First-principles data

Task: estimate the rMS-RPBEl result for ZrCu2Zn [Fm-3m].
Answer: DOS within ~0.2 eV of E_F 0.338 states/eV per atom and mean carrier speed at the Fermi energy 5.751 10⁵ m/s

Task: estimate the DFT-PBEsol result for HfPdAl2 [P4/mmm] (in the unit cell of HfPdGa2).
Answer: DOS within ~0.2 eV of E_F 0.408 states/eV per atom, mean carrier speed at the Fermi energy 6.187 10⁵ m/s, direction-averaged Drude plasma frequency 5.288 eV, ħω_p,ab 5.387 eV, bare c-axis plasma frequency ω_p,c 5.084 eV and orientation-averaged ρλ product 11.87 10⁻¹⁶ Ω m²

Q: What does DFT-PBEsol give for ordered Sn0.125Ge0.25Si0.625 [P3m1]?
A: The DOS within ~0.2 eV of E_F is 0.138 states/eV per atom.

Task: estimate the HSE06+D3(BJ) result for ordered Hf0.5Zr0.5S1.5Te0.5 [P3m1] (ε_biax = +1.5% in the (0001) plane).
Answer: DOS within ~0.2 eV of E_F 0.117 states/eV per atom, strain energy E_s 4.828 meV/atom and average in-plane normal stress (+ tensile, − compressive) 2.103 GPa

Task: estimate the DFT-HSE06 result for YCu2Ga2 [I4/mmm] (in the unit cell of YZn2Ga2).
Answer: DOS within ~0.2 eV of E_F 0.385 states/eV per atom

Q: What does DFT (LDA) give for GaWCN [P3m1]?
A: The DOS within ~0.2 eV of E_F is 0.232 states/eV per atom and the mean carrier speed at the Fermi energy is 4.493 10⁵ m/s.

Task: estimate the rMS-RPBEl result for Hf2W [I4/mmm].
Answer: DOS within ~0.2 eV of E_F 1.390 states/eV per atom and mean carrier speed at the Fermi energy 3.465 10⁵ m/s

Task: estimate the TM result for AgCu6Si [P-6m2].
Answer: DOS within ~0.2 eV of E_F 0.297 states/eV per atom

Task: estimate the DFT-HSE06 result for LaMnSi3 [I4mm].
Answer: DOS within ~0.2 eV of E_F 0.331 states/eV per atom, Hill-averaged shear modulus G_H 59.01 GPa, aggregate Young's modulus Y (VRH) 149.2 GPa, C11 202.5 GPa, C12 59.15 GPa and C13 67.95 GPa

Q: What does MS1 give for Zn2RhCu [P4mm]?
A: The DOS within ~0.2 eV of E_F is 0.363 states/eV per atom and the mean carrier speed at the Fermi energy is 6.088 10⁵ m/s.

Q: What does DFT (LDA) give for EuLaPd2Sb2 [P-3m1]?
A: The DOS within ~0.2 eV of E_F is 1.911 states/eV per atom, the spin polarisation of the electronic states near the Fermi level is 81.91 % and the largest local spin magnetic moment μ_spin is 6.613 μB.

Q: What does DFT-PBEsol give for InB3Sb4 [R3m] (at a pressure of 10 GPa)?
A: The DOS within ~0.2 eV of E_F is 0.271 states/eV per atom.